We ran HSE06 on ordered In₀.₅Ga₀.₅As₀.₅Sb₀.₅ in P4mm (+0.75% biaxial strain in the (001) plane) and found that its density of states within about 0.2 eV of the Fermi level is 0.322 states/eV per atom, its mean Fermi velocity is 8.984 10⁵ m/s, its energy relative to the unstrained cell is 1.037 meV/atom and its mean in-plane stress, positive in tension is 0.663 GPa.

When MgZr₂Ti in P4/mmm is calculated with r2SCAN-L, the density of states within about 0.2 eV of the Fermi level is 0.907 states/eV per atom and the mean Fermi velocity is 2.699 10⁵ m/s.

When Sc₃RhAl₃Sn₂ in P6̄2m is calculated with r2SCAN+D3(BJ), the density of states within about 0.2 eV of the Fermi level is 0.312 states/eV per atom.

When TiAs in P6₃/mmc is calculated with HSE06, the density of states within about 0.2 eV of the Fermi level is 0.317 states/eV per atom.

We ran optB88-vdW on YAuIn₅ in P4/mmm and found that its density of states within about 0.2 eV of the Fermi level is 0.460 states/eV per atom.

We ran BEEF-vdW on Hf₄N₂AsTe in P6̄m2 (on the lattice of Hf4C2AsTe) and found that its density of states within about 0.2 eV of the Fermi level is 0.439 states/eV per atom.

We ran HSE06 on BaPd₂Sb in R3̄m and found that its density of states within about 0.2 eV of the Fermi level is 0.411 states/eV per atom and its mean Fermi velocity is 6.029 10⁵ m/s.

We ran PBEsol on TaNb₃AsBi₃ in Pmm2 (-1.2% uniaxial strain along [010]) and found that its density of states within about 0.2 eV of the Fermi level is 0.276 states/eV per atom, its energy relative to the unstrained cell is 0.912 meV/atom and its uniaxial stress, positive in tension is -1.173 GPa.

We ran r2SCAN on ordered SnS₀.₅SeTe₀.₅ in P3m1 and found that its density of states within about 0.2 eV of the Fermi level is 0.181 states/eV per atom.

We ran PBEsol on Ba2ScZrO6 in C2/m (on the lattice of Ba2YZrO6) and found that its density of states within about 0.2 eV of the Fermi level is 0.707 states/eV per atom.

When VB₃ in R3̄m is calculated with TM, the density of states within about 0.2 eV of the Fermi level is 0.289 states/eV per atom.

We ran optB88-vdW on MgTiIrZn in F-43m and found that its density of states within about 0.2 eV of the Fermi level is 0.788 states/eV per atom and its mean Fermi velocity is 3.114 10⁵ m/s.